First-principles data

KZnSeF (P4/nmm, #129) was studied in r2SCAN+rVV10, where its net spin moment equals 0.00 μB per atom.
Within r2SCAN+rVV10, manganese germanium phosphide chalcopyrite is found to have a net spin moment of 0.00 μB per atom.
Within r2SCAN, Sr3V4O12 (P4/mmm) (remark: the magnetic order is undecided) is found to have a net spin moment of 0.08 μB per atom.
RbOsCl6 (C2/c, #15) was studied in r2SCAN+rVV10, where its net spin moment equals 0.00 μB per atom.
Within r2SCAN, SrNi5Si3 (Cmcm, #63) is found to have a net spin moment of 0.00 μB per atom.
Li2ZnSiO4 (Pc) was studied in PBE, where its net spin moment equals 0.00 μB per atom.
Hg2As3Br (C2/c) was studied in r2SCAN+rVV10, where its net spin moment equals 0.00 μB per atom.
Within r2SCAN, Mo3S4 (Cm, #8) is found to have a net spin moment of 0.00 μB per atom.
Ca2Mn3O8 (C2/m, #12) was studied in r2SCAN, where its net spin moment equals 0.00 μB per atom.
Within HSE06, CaScNTe (P4/nmm, #129) is found to have a net spin moment of 0.00 μB per atom.
Within PBE, Li5OBr3 (Cmmm, #65) is found to have a net spin moment of 0.00 μB per atom.
MgZnS2 (Pna21) was studied in r2SCAN, where its net spin moment equals 0.00 μB per atom.
Gd2MnO5 (C2/m) was studied in PBE, where its net spin moment equals 0.00 μB per atom.
Rb2SrV4O12 (P4/mmm, #123) was studied in r2SCAN+rVV10, where its net spin moment equals 0.00 μB per atom.
Within r2SCAN+rVV10, In2Al3SbAs4 (C2, #5) is found to have a net spin moment of 0.00 μB per atom.
Li2BaSiSe4 (I-42m) was studied in HSEsol, where its net spin moment equals 0.00 μB per atom.
CuInMo2O8 (C2/m, #12) was studied in r2SCAN, where its net spin moment equals 0.00 μB per atom.
Within r2SCAN, CaSbF7 (Imma, #74) is found to have a net spin moment of 0.00 μB per atom.
TlAsTeO6 (P-31c, #163) was studied in r2SCAN, where its net spin moment equals 0.00 μB per atom.
BaRh2O4 (P21/m) was studied in r2SCAN, where its net spin moment equals 0.00 μB per atom.
EuCdSn (P63mc, #186) was studied in r2SCAN, where its net spin moment equals 2.34 μB per atom.
InF (Fddd) was studied in r2SCAN+rVV10, where its net spin moment equals 0.00 μB per atom.
Within r2SCAN, CaCu5-type YFe5 is found to have a net spin moment of 2.03 μB per atom.
LaRu2AsP (P4/nmm) was studied in PBEsol, where its net spin moment equals 0.00 μB per atom.
KCuMoS4 (P4/n, #85) was studied in r2SCAN, where its net spin moment equals 0.00 μB per atom.
Within r2SCAN, Rb3PdH3 (P4/mmm, #123) is found to have a net spin moment of 0.00 μB per atom.
Within r2SCAN+rVV10, FeGaN2 (I-42d) is found to have a net spin moment of 0.00 μB per atom.
Within r2SCAN, LaPtGa (Pnma, #62) is found to have a net spin moment of 0.00 μB per atom.
ScMnH4 (P4/mmm, #123) was studied in r2SCAN, where its net spin moment equals 0.00 μB per atom.
Within r2SCAN+rVV10, BaCu2ThSe4 (C2/m) is found to have a net spin moment of 0.00 μB per atom.
Within r2SCAN+rVV10, Ba(OH)2 (I4mm) is found to have a net spin moment of 0.00 μB per atom.
Within r2SCAN+U+rVV10, CsVO(OH)2 (Cmcm, #63) is found to have a net spin moment of 0.00 μB per atom.